{"compound": "InZn₃Hf₂", "space_group": "Fmmm, No. 69", "system": "neutral vacant Zn site (next to 6 Hf, 1 In and 4 Zn), 36 atoms/cell", "method": "N12", "density of states within about 0.4 eV of the Fermi energy [states/eV per atom]": 0.541}
{"compound": "BaTeSe", "space_group": "Imm2, No. 44", "system": "neutral vacant Se site (next to 2 Te), 36 atoms/cell", "method": "HSEsol", "density of states within about 0.4 eV of the Fermi energy [states/eV per atom]": 0.131}
{"compound": "Sc2Pt3Al", "space_group": "R-3m", "method": "MS0", "density of states within about 0.4 eV of the Fermi energy [states/eV per atom]": 0.469}
{"compound": "TaHfSeTe₃", "space_group": "Pm, No. 6", "method": "HSE06", "density of states within about 0.4 eV of the Fermi energy [states/eV per atom]": 0.367}
{"compound": "VHf₃N₄", "space_group": "R-3m, No. 166", "system": "Nb-for-Hf substitution (site 1 of 3), dopant: Nb, 5.56%", "method": "PBEsol", "density of states within about 0.4 eV of the Fermi energy [states/eV per atom]": 0.451}
{"compound": "rock-salt titanium carbide", "system": "Cr-for-Ti substitution, dopant: Cr, 3.7%", "method": "LDA", "density of states within about 0.4 eV of the Fermi energy [states/eV per atom]": 0.225}
{"compound": "MAX-phase GaTi₂N", "system": "Cd-for-Ga substitution, 1 of 8 replaced", "method": "PBEsol", "density of states within about 0.4 eV of the Fermi energy [states/eV per atom]": 0.434}
{"compound": "RhIrBaSi₂", "space_group": "I-4m2, No. 119", "system": "neutral vacant Rh site, 25 atoms/cell", "method": "r²SCAN", "density of states within about 0.4 eV of the Fermi energy [states/eV per atom]": 0.287}
{"compound": "InB4P5", "space_group": "Cm", "method": "PBEsol", "density of states within about 0.4 eV of the Fermi energy [states/eV per atom]": 0.119}
{"compound": "MoIr3", "space_group": "P63/mmc", "system": "Y substituting for Ir, 1 in 18", "method": "vdW-DF3-opt1", "density of states within about 0.4 eV of the Fermi energy [states/eV per atom]": 0.739}
{"compound": "Ca2Pt2GaSn3", "space_group": "Cm", "system": "neutral Ga-on-Pt antisite (next to 3 Ca, 2 Ga and 4 Sn), 32-atom cell", "method": "AM05", "density of states within about 0.4 eV of the Fermi energy [states/eV per atom]": 0.333}
{"compound": "La6RuTe5", "space_group": "C2/m", "method": "r²SCAN", "density of states within about 0.4 eV of the Fermi energy [states/eV per atom]": 0.670}
{"compound": "211 MAX phase AlTa₂C", "system": "Hf-for-Ta substitution, 1 of 16 replaced", "method": "HSE06", "density of states within about 0.4 eV of the Fermi energy [states/eV per atom]": 0.246}
{"compound": "Ga₂V₈C₃N₃", "space_group": "P-3m1, No. 164", "system": "Ta-for-vanadium substitution (next to 3 N), dopant: Ta, 12.5%", "method": "PBEsol", "density of states within about 0.4 eV of the Fermi energy [states/eV per atom]": 0.527}
{"compound": "Mo9NiSi6", "space_group": "C2", "system": "neutral Si vacancy (next to 8 Mo and 2 Si), 32-atom cell", "method": "r²SCAN", "density of states within about 0.4 eV of the Fermi energy [states/eV per atom]": 0.576}
{"compound": "1T-titanium diselenide", "space_group": "P-3m1, No. 164", "system": "Cd-for-Ti substitution, 1 of 9 replaced", "method": "r2SCAN+D3(BJ)-ATM", "density of states within about 0.4 eV of the Fermi energy [states/eV per atom]": 0.291}
{"compound": "UGeTe", "space_group": "I4/mmm, No. 139", "method": "mBEEF", "density of states within about 0.4 eV of the Fermi energy [states/eV per atom]": 1.941, "spin polarisation near the Fermi level [%]": 84.01, "largest atomic spin magnetic moment [μ_B]": 2.048, "expt.": "ordered moment 1.5 μB (UGeTe type, for U)"}
{"compound": "Sc₄CSb₂", "space_group": "I4/mmm, No. 139", "system": "Pb-for-Sb substitution, 1 of 10 replaced", "method": "PBEsol", "density of states within about 0.4 eV of the Fermi energy [states/eV per atom]": 0.708}
{"compound": "CoFe₁₂Ge₃", "space_group": "Pm-3m, No. 221", "method": "PBEsol", "density of states within about 0.4 eV of the Fermi energy [states/eV per atom]": 1.035, "spin polarisation near the Fermi level [%]": -15.27, "largest atomic spin magnetic moment [μ_B]": 2.486}
{"compound": "GeSi7", "space_group": "R-3m", "system": "Sb substituting for Ge, under +0.8% of biaxial strain in the (0001) plane ({111} on the underlying cubic axes), 1 in 4", "method": "GFN1-xTB (tight binding)", "density of states within about 0.4 eV of the Fermi energy [states/eV per atom]": 0.701}
{"compound": "AlCuCaBa", "space_group": "R3m, No. 160", "system": "neutral Ca antisite on the Ba site, 28 atoms/cell", "method": "LDA", "density of states within about 0.4 eV of the Fermi energy [states/eV per atom]": 0.927}
{"compound": "Sr2Ir2Si5Ge", "space_group": "Amm2", "method": "PBEsol", "density of states within about 0.4 eV of the Fermi energy [states/eV per atom]": 0.366, "ΔE_mix vs. I4mm SrIrGe₃ and I4mm SrIrSi₃ [meV/atom]": -5.290}
{"compound": "YRhBi2", "space_group": "P4/nmm", "system": "neutral Rh vacancy, 32-atom cell", "method": "PBEsol", "density of states within about 0.4 eV of the Fermi energy [states/eV per atom]": 0.612}
{"compound": "Zn₂GePbAs₄", "space_group": "Fmm2, No. 42", "method": "HSE06", "density of states within about 0.4 eV of the Fermi energy [states/eV per atom]": 0.052}